DFT results

- Cu₁₃Li₃ in Im3̄m: DFT-r2SCAN first-step sulfur uptake by weight of starting material 5.7 %
- Ga₂Co₅Mn in I4/mmm: DFT-r2SCAN first-step sulfur uptake by weight of starting material 6.6 %
- Co₂FeB in Pnma: DFT-r2SCAN first-step sulfur uptake by weight of starting material 34.7 %